Simulation summary

At the r²SCAN level, CaCu4In2Sn (space group R-3m) shows a density of electronic states g(E) within roughly 0.2 eV on either side of the Fermi level of 0.367 states/eV per atom.
At the AM05 level, Co$_{4}$NiAg$_{3}$ (space group No. 166) (cell parameters taken from Co$_{4}$NiCu$_{3}$) shows a density of electronic states g(E) within roughly 0.2 eV on either side of the Fermi level of 1.093 states/eV per atom, a DOS spin polarization near E$_{F}$ of -76.20 % and a max. atomic spin moment m$_{s}$ of 1.527 μ_B.
According to mTASK, YSc$_{2}$S$_{3}$ (space group No. 164) (uniaxial strain ∥ [11$\bar{2}$0]: -3%) has a density of electronic states g(E) within roughly 0.2 eV on either side of the Fermi level of 0.421 states/eV per atom.
At the rev-vdW-DF2 level, Zr$_{3}$Se$_{5}$Te (space group No. 146) (ε$_{biax}$ = -4.5% in the (0001) plane, all other strains zero) shows a density of electronic states g(E) within roughly 0.2 eV on either side of the Fermi level of 0.247 states/eV per atom, an E$_{strained}$ − E$_{unstrained}$ of 41.52 meV per atom and a direction-averaged in-plane stress σ$_{ip}$ (positive for tension) of -6.028 GPa.
At the N12 level, AuCuIn$_{2}$Bi$_{4}$ (space group No. 156) shows a density of electronic states g(E) within roughly 0.2 eV on either side of the Fermi level of 0.496 states/eV per atom.
At the r²SCAN level, Sc$_{4}$RuCo (space group No. 97) (P = 8 GPa) shows a density of electronic states g(E) within roughly 0.2 eV on either side of the Fermi level of 0.889 states/eV per atom.
According to SOGGA11, NbCoNiAl (space group No. 216) ((001) plane strained biaxially by -1.5%) has a density of electronic states g(E) within roughly 0.2 eV on either side of the Fermi level of 1.067 states/eV per atom, an average electron speed at the Fermi level of 1.900 10⁵ m/s, a DOS spin polarization near E$_{F}$ of -25.34 %, a max. atomic spin moment m$_{s}$ of 0.503 μ_B, a magnetocrystalline anisotropy energy (MAE, easy axis positive) of 0.002 meV per atom and a volumetric magnetocrystalline anisotropy K$_{mc}$ (positive for easy axis, negative for easy plane) of 0.020 MJ/m³.
At the GFN1-xTB (tight binding) level, Ti$_{4}$O$_{5}$ (space group No. 87) ((001) plane strained biaxially by +1%) shows a density of electronic states g(E) within roughly 0.2 eV on either side of the Fermi level of 2.288 states/eV per atom, an E$_{strained}$ − E$_{unstrained}$ of 0.954 meV per atom and a direction-averaged in-plane stress σ$_{ip}$ (positive for tension) of 0.970 GPa.
At the mBEEF level, B27-titanium monoboride ((010) plane strained biaxially by +2.4%) shows a density of electronic states g(E) within roughly 0.2 eV on either side of the Fermi level of 0.497 states/eV per atom.
According to r²SCAN, WIr$_{5}$ (space group No. 38) ((100) plane strained biaxially by -1.2%) has a density of electronic states g(E) within roughly 0.2 eV on either side of the Fermi level of 0.770 states/eV per atom, an E$_{strained}$ − E$_{unstrained}$ of 9.806 meV per atom and a direction-averaged in-plane stress σ$_{ip}$ (positive for tension) of -9.093 GPa.
According to GGA-PBEsol, Ag5GaAs (space group P4/mmm) has a density of electronic states g(E) within roughly 0.2 eV on either side of the Fermi level of 0.312 states/eV per atom.
According to r²SCAN, SrScPt$_{2}$Ga$_{2}$ (space group No. 164) has a density of electronic states g(E) within roughly 0.2 eV on either side of the Fermi level of 0.543 states/eV per atom, a modulus of rigidity (Hill average) of 30.44 GPa, a Hill-averaged Young's modulus of 81.79 GPa, an elastic modulus C$_{11}$ of 168.2 GPa, an elastic modulus C$_{12}$ of 98.06 GPa and an elastic modulus C$_{13}$ of 49.96 GPa.
At the HSE level, MoCo$_{3}$Si$_{5}$ (space group No. 156) shows a density of electronic states g(E) within roughly 0.2 eV on either side of the Fermi level of 0.157 states/eV per atom.
According to SOGGA, PdIn$_{6}$ (space group No. 123) has a density of electronic states g(E) within roughly 0.2 eV on either side of the Fermi level of 0.499 states/eV per atom.
At the r²SCAN level, Ti$_{3}$Co$_{2}$NiSi$_{3}$ (space group No. 8) shows a density of electronic states g(E) within roughly 0.2 eV on either side of the Fermi level of 0.526 states/eV per atom.
At the GGA-PBEsol level, FeCoNi$_{2}$ (space group No. 25) (+1.5% [001]/[100] shear strain) shows a density of electronic states g(E) within roughly 0.2 eV on either side of the Fermi level of 0.733 states/eV per atom, a DOS spin polarization near E$_{F}$ of -56.21 %, a max. atomic spin moment m$_{s}$ of 2.730 μ_B, an E$_{strained}$ − E$_{unstrained}$ of 1.246 meV per atom and a shear stress τ of 2.506 GPa.